Computed values

formula & symmetry & method & remark & volume per atom [Å^3/atom] \\
\hline
orthorhombic Co2 Cr2 Ni3 Pt1 & Fmmm, no. 69 & HSE06 & doubtful: the cell isn't fully relaxed & 13.1 \\